First-principles data

optB88-vdW//rev-vdW-DF2 run on dissociation of H from adsorbed SiH3OC(CH3)(CHC(CH3)(O)), leaving SiH2OC(CH3)(CHC(CH3)(O))* with H* also adsorbed, at Co(0001) (remark: the same calculation in rev-vdW-DF2 missed its lab check; the path may rise further; it probably has a faster way to split; only an estimate, as no saddle converged; further bonds break past the saddle) finished: apparent activation energy relative to the gas-phase reactant = -0.74 eV
ωB97M-V/SMD//B3LYP-D4 run on Si-O bond cleavage in SiH3-OH by HF in aqueous solution, 3 further explicit waters, etchant at 1 mol/L, associative path (remark: this method missed its lab check) finished: electronic part (gas phase) of the Gibbs activation barrier at 25 °C = 72.2 kJ/mol, implicit solvation term in ΔG‡ (25 °C) = -71.1 kJ/mol, ZPE part of the Gibbs barrier (25 °C) = 9.4 kJ/mol, thermal enthalpy contribution to ΔG‡ at 25 °C = -1.8 kJ/mol, entropic component of the activation free energy (−TΔS, 25 °C) = 45.8 kJ/mol
ωB97M-V//ωB97X-D3(BJ) run on gaseous BCl3(NHMe2), name: trichloro(dimethylamine)boron (remark: the ion is at best metastable) finished: weight of B-centered 2p orbitals in the fragmented anion's excess-electron orbital = 35 %, weight of Cl-centered 3p orbitals in the fragmented anion's excess-electron orbital = 27 %, weight of B-centered 2s orbitals in the fragmented anion's excess-electron orbital = 17 %, excess-electron orbital weight outside the occupied shells of the isolated atoms (dissociated anion) = 16 %, spatial extent (rms radius) of the excess-electron orbital in the fragmented anion = 1.9 Å
PBEsol run on tetragonal HfO2:Ce (P42/nmc, Ce at 3.12% of cations), stress-free, one quasi-random Hf31CeO64 cell (remark: not checked against measurements) finished: computed energy band gap (counting any defect levels) = 2.48 eV
r2SCAN+rVV10//rev-vdW-DF2 run on reaction NH3* → NH2* + H* on Ru(0001) precovered with 0.6 cymene per nm², 1.59 nm² cell, cymene: p-cymene (remark: the same calculation in rev-vdW-DF2 missed its lab check on clean surfaces' barriers; the clean surface's cell may differ in width) finished: ETS(covered) − ETS(clean), both relative to the gas phase = 0.28 eV
ωB97M-V//ωB97X-D3(BJ) run on the gas-phase dissociation CH3Cl⁺ → CH3⁺ + Cl (remark: not checked against measurements) finished: dissociation energy D_0 = 2.21 eV
r2SCAN (VASP) run on CrB-type vanadium monoboride (remark: not checked against measurements) finished: ρλ along the a axis at constant λ = 17.9 ×10⁻¹⁶ Ω m², (ρ₀λ)_b, constant mean free path = 11.8 ×10⁻¹⁶ Ω m², ρ₀λ product along c (constant mean free path approximation) = 11.8 ×10⁻¹⁶ Ω m², ρλ averaged over directions at constant λ = 13.3 ×10⁻¹⁶ Ω m²
r2SCAN run on Si-terminated fluorite NiSi2(111) under a thin melt-quenched SiO2 layer, layer of 40 atoms per nm², mean of 2 samples, cut with its top layer 0.78 Å above the next (Ni) layer, 151 Å² surface cell (remark: not checked against measurements; a learned potential made the layer) finished: share of surface-reflected electrons that conserve k∥ = 0.60, interband reflection probability of electrons = 0.37
RPBE on rescaled rev-vdW-DF2 geometries run on subsurface interstitial H under the ferromagnetic Ni(111) surface, 2.1 H atoms/nm², most stable site up to 2.15 Å deep (remark: the same calculation in rev-vdW-DF2 missed its lab check on pure metals) finished: E_abs(H) vs. ½ H2(g) (exothermic if < 0) = 0.26 eV, relative energy vs. surface H = 0.64 eV
LAK on r2SCAN geometries run on a-InGaZnO (In:Ga:Zn = 2:1:2), Ga atom (bonded to 4 O; 3.24 Å from the defect) at interstitial H (charge -1; as H on metal; nearest metals Ga at 1.6 Å, Ga at 2.1 Å, Zn at 2.9 Å, Ga at 3.2 Å and Ga at 3.2 Å) (remark: such values missed their lab check; a learned potential made the glass; usually not the lowest form at this charge) finished: ⁷¹Ga quadrupolar coupling constant C_Q = 26.6 MHz
r2SCAN run on a-InGaZnO (In:Ga:Zn = 3:2:1), O atom (bonded to 3 In and 1 Ga; 2.80 Å from the defect) at an O vacancy holding one H (charge -1; as H on metal; the missing O was bonded to 3 In and 1 Ga; nearest metals Ga at 2.0 Å, In at 2.3 Å, In at 2.3 Å, In at 2.8 Å and Zn at 3.5 Å) (remark: not checked against measurements; a learned potential made the glass; it may ionize in a larger cell; metals trap two of the electrons, and in HSE06 such forms are almost never as stable as charge +1; includes a lasting rearrangement of the glass; without the cell's charged background, about 0.2 eV higher per unit of positive charge; with the core hole its sign may differ) finished: initial-state O 1s binding energy relative to the average for oxygen in the defect-free film = 0.07 eV, initial-state O 1s core-level binding energy shift relative to the same atom in the defect-free structure = -0.24 eV
r2SCAN+rVV10 run on hydrogenated amorphous silicon carbide (SiC:H) with 42% H (modelled as Si40C44H60), reaction Si-H + HF → Si-F + H2 of one molecule with one Si-H bond, at one 1.49 Å bond picked for a low transition state, with the attacked Si bonded to H at 1.49, C at 1.86, C at 1.90 and C at 1.92 Å, and the leaving H to 1 Si (remark: this method missed its lab check on reaction energies; the glass is a bond-switching model) finished: energy of reaction (referenced to the free gas and pristine glass, with the byproduct desorbed to the gas phase, negative when favorable) = -1.46 eV
transition-state theory on ωB97M(2)//PBE0-D3(BJ) run on gas-phase reaction TiCp(OMe)3 + H2 → TiCpH(OMe)2 + MeOH (remark: not checked against measurements) finished: log10 of the pseudo-first-order rate constant in s⁻¹ at 100 Pa of co-reactant and 200 °C = -12.9, log10 of the pseudo-first-order rate constant in s⁻¹ at 100 Pa of co-reactant and 300 °C = -10.0, log10 of the pseudo-first-order rate constant in s⁻¹ at 100 Pa of co-reactant and 400 °C = -8.0
RPBE run on diffusion of the interstitial C along the coincidence interface of Al3Sc(111) with Ti-terminated TiN(111), matched at 1:4 surface cells, rotated by 0°, TiN strained by -3.4% and -3.4% (remark: the same calculation in r2SCAN missed its lab check; an idealized interface) finished: E_segr vs the same defect in bulk Al3Sc (<0 = bound) = -0.61 eV
HISS run on an O vacancy in amorphous In-Ga-Zn oxide (In:Ga:Zn = 4:1:1), 174-atom sample no. 2 (remark: a learned potential made the glass; not checked against measurements; corrected for the glass's own relaxation) finished: depth of the thermodynamic transition level ε(+2/0) below the CBM, using the most stable site for each charge = -0.07 eV
B2GP-PLYP-D3(BJ)//ωB97X-D3(BJ) run on gas-phase C6F12O fragmenting into CF3CF2C(O)C(CF3)2 and atomic fluorine, parent molecule: perfluoro(2-methyl-3-pentanone) (remark: not checked against measurements) finished: bond dissociation energy D_0 = 4.37 eV
RPBE//rev-vdW-DF2 run on fragmentation CH3NH(a) → CH3(a) + NH(a) on (210)-oriented TiSi with silicon termination (axis convention b < c < a) (remark: not checked against measurements) finished: energy change of the surface reaction, each species adsorbed on its own = -0.37 eV
HSE06-D3(BJ)//r2SCAN+rVV10 run on α-AlF3(01-12) with one added AlF3 unit, reaction AlI2* + F* → AlFI2(g) at the added Al atom (originally bonded to 5 F), 1.92 nm² cell (remark: not checked against measurements; a state may be metastable) finished: desorption energy of the etching product = 2.86 eV
r2SCAN+rVV10 run on slab model of the orthorhombic Pca21 ZrO2 (010) surface (free-standing, 4 cation layers), polar axis c, in-plane lattice relaxed, with areas as cut, bare (remark: not checked against measurements) finished: lower principal in-plane strain from the bulk's lattice (positive if tensile) = -0.98 %, higher principal in-plane strain from the bulk's lattice (positive if tensile) = 1.96 %, energy gained by relaxing the in-plane lattice = 11.9 meV per cation
PBE0-D3(BJ)//ωB97X-D3(BJ) run on the gas-phase dissociation TiCl3(OSiMe3) → TiCl2(OSiMe3) + Cl (remark: not checked against measurements) finished: bond dissociation energy D_0 = 3.97 eV
r2SCAN run on hexagonal lanthanum sesquioxide, complex formed by Al at the La position and a La vacancy defect, in its lowest form at each charge (remark: not checked against measurements) finished: V_rel (q = -3, EF = VBM) = -3.3 Å3, relaxation volume in charge state -3 with the Fermi level at the conduction band minimum = -4.1 Å3, strain derivative of the defect formation energy, dE_f/dε, for biaxial tension in the (001) plane, q = -3, EF at the VBM = 82 meV/%, lowest slope of formation energy vs. tensile strain among defect orientations, uniaxial stress along [100], charge -3, Fermi level at the valence band maximum = -3 meV/%, formation energy change per unit tensile strain under [100] uniaxial stress, highest value over orientations, q = -3, EF at the valence band maximum = 25 meV/%
ωB97M-V//ωB97X-D3(BJ) run on ionizing electron–Se(OH)2 collision producing Se(OH) + OH⁺ + 2e in the gas phase (remark: not checked against measurements) finished: thermochemical threshold Eth(0 K) = 15.82 eV
r2SCAN ΔSCF on r2SCAN+rVV10 geometries run on bare (001) surface of C54-TiSi2, C atom (bonded to 3 H and C; one of 2 alike) of intact adsorbed ZnEt2, coverage 0.64 per nm² (remark: its lab check passed, but had no case like this; the thin slab distorts; the surface is metastable, as it has a lower form) finished: C 1s BE (vs. EF, one-point calibration to experiment) = 284.96 eV
rev-vdW-DF2 run on reaction TaCp(CO)3* → Ta(CO)3* + (Cp)* on Al-terminated Al3Ta(110) (remark: this method missed its lab check; the path may rise further; only an estimate, as no saddle converged) finished: barrier height from the adsorbed reactant to the transition state = 1.54 eV
rev-vdW-DF2//r2SCAN+rVV10 run on (101) face of α-cristobalite (SiO2) bearing 4.9 NH2 groups per square nanometer, aniline adsorbed, 1.63 nm² cell (remark: not checked against measurements; the slab has a lower form; the surface is metastable, as it has a lower form) finished: molecular adsorption energy, E(surface + molecule) − E(surface) − E(molecule) = -0.65 eV
r2SCAN+rVV10 run on SiH4 adsorbed on chlorinated α-Al2O3(0001), with 5.1 terminal Cl and 5.1 bridging OH per nm², coverage 0.73 per nm², intact finished: smallest interatomic distance between non-bonded adsorbate H and surface H atoms = 1.80 Å, largest change in Si–H bond distance upon adsorption = 0.018 Å
r2SCAN run on m-hafnium(IV) oxide, Li at the Hf position, charge -3 (remark: rough, as an atom is too loosely held to be harmonic) finished: Li–O stretching force constant for the 7th nearest O atom = -0.9 eV/Å²
RPBE run on W at the Ru/TiN coincidence phase boundary, (0001) plane of Ru against the Ti-terminated (111) plane of TiN, one solute atom per 1.01 nm², matched at 16:13 surface cells, rotated by 13.9°, TiN strained by 0.3% and 0.3% (remark: not checked against measurements; an idealized interface, with no sites tried inside the TiN) finished: min E_seg vs. substitutional solute in bulk Ru (E_seg < 0: segregation favored) = -0.09 eV
PBEsol run on moly disilicide (space group I4/mmm), C11b structure, in shear on (110) along [1-11], other stresses relaxed (remark: not checked against measurements) finished: engineering shear strain γ at the ideal shear strength = 24.5 %
r2SCAN run on nickel disilicide (space group Fm-3m), slip along [100] on the (001) plane, between atomic planes 1.31 Å apart, under 2% tensile biaxial strain in the plane (remark: not checked against measurements) finished: unstable stacking fault energy γ_usf with in-plane relaxation also allowed = 1497 mJ/m², fractional slip displacement at the energy maximum, with lateral as well as normal relaxation = 0.31
PBEsol run on coincidence interface of Ru(0001) with β-Si3N4(0001), matched at 25:3 surface cells, rotated by 30°, Si3N4 strained by 2.6% and 2.6% (remark: not checked against measurements; an idealized interface; its electronic or magnetic state is unsure) finished: work of separation for cohesive failure in the Ru, leaving its interfacial layer bonded to the other side = 5.61 J/m²
HSE06 on r2SCAN geometries (VASP) run on gallium monophosphide (space group F-43m), substitutional Mn on the Ga site at the (111) intrinsic stacking fault, charge -1 (remark: not checked against measurements; uncertain by about 0.005 eV from the potential step across the fault) finished: dopant segregation energy at the site closest to the fault plane, taken from the side of the polar fault with the lower dopant energy, negative values meaning segregation is favored = -0.034 eV